DFT results

* Mg₂SiS₄ (Pc, monoclinic): DFT-r2SCAN volumetric mass density 2.17 g/cm3, E_compound − E_competing phases 81 meV per atom, cohesive energy (E_coh) 4.09 eV per atom
* ordered Hf₀.₅Zr₀.₅I₃ (Pmm2, orthorhombic): r2SCAN+rVV10 volumetric mass density 5.64 g/cm3, E_compound − E_competing phases -1 meV per atom, cohesive energy (E_coh) 3.73 eV per atom
* MnGa₂N₃ (Imm2, orthorhombic): DFT-r2SCAN volumetric mass density 5.66 g/cm3, E_compound − E_competing phases 161 meV per atom, cohesive energy (E_coh) 4.35 eV per atom, total DOS at the Fermi energy 0.25 per eV per atom
* V3CrSi8 (C222): DFT-r2SCAN volumetric mass density 4.82 g/cm3, E_compound − E_competing phases 45 meV per atom, cohesive energy (E_coh) 4.94 eV per atom, total DOS at the Fermi energy 0.34 per eV per atom
* SrGeN₂ (I-42d, tetragonal): DFT-r2SCAN volumetric mass density 5.45 g/cm3, E_compound − E_competing phases 23 meV per atom, cohesive energy (E_coh) 4.52 eV per atom
* PNH3Cl3 (P21/m): r2SCAN+rVV10 volumetric mass density 2.06 g/cm3, E_compound − E_competing phases 94 meV per atom, cohesive energy (E_coh) 3.07 eV per atom
* CaMgPN₃ (Cc, monoclinic): DFT-r2SCAN volumetric mass density 3.13 g/cm3, E_compound − E_competing phases 43 meV per atom, cohesive energy (E_coh) 4.78 eV per atom
* MnPa₂O₆ (Immm, orthorhombic): r2SCAN+U volumetric mass density 9.00 g/cm3
* CaV₅O₁₁ (P-1, triclinic): DFT-r2SCAN volumetric mass density 3.81 g/cm3, E_compound − E_competing phases 85 meV per atom, cohesive energy (E_coh) 6.02 eV per atom
* BaPb₃ (R-3m, rhombohedral): r2SCAN+rVV10 volumetric mass density 9.47 g/cm3, E_compound − E_competing phases -17 meV per atom, cohesive energy (E_coh) 3.39 eV per atom, total DOS at the Fermi energy 0.47 per eV per atom [measured: density = 9.62 g/cm³ (Mg3In type, single crystal, X-ray density, single-crystal X-ray diffraction)]
* NaCo₂O₄ (Pmmn, orthorhombic): DFT-r2SCAN volumetric mass density 4.61 g/cm3, E_compound − E_competing phases 14 meV per atom, cohesive energy (E_coh) 4.56 eV per atom, total DOS at the Fermi energy 0.27 per eV per atom
* TiMnAs (P4/nmm, tetragonal): DFT-r2SCAN volumetric mass density 6.81 g/cm3, E_compound − E_competing phases 30 meV per atom, cohesive energy (E_coh) 4.32 eV per atom, total DOS at the Fermi energy 0.41 per eV per atom
* CoMnMoO₆ (P-42₁m, tetragonal): PBE+U volumetric mass density 5.29 g/cm3, total DOS at the Fermi energy 0.05 per eV per atom
* NaLiMnO₂ (P-4m2, tetragonal): DFT-r2SCAN volumetric mass density 2.97 g/cm3, E_compound − E_competing phases 93 meV per atom, cohesive energy (E_coh) 4.07 eV per atom
* Ca₄N₃ (I-43d, cubic): DFT-r2SCAN volumetric mass density 3.11 g/cm3, E_compound − E_competing phases 144 meV per atom, cohesive energy (E_coh) 4.02 eV per atom, total DOS at the Fermi energy 0.80 per eV per atom
* CsPO₃ (P2₁/c, monoclinic): DFT-r2SCAN volumetric mass density 3.77 g/cm3, cohesive energy (E_coh) 4.97 eV per atom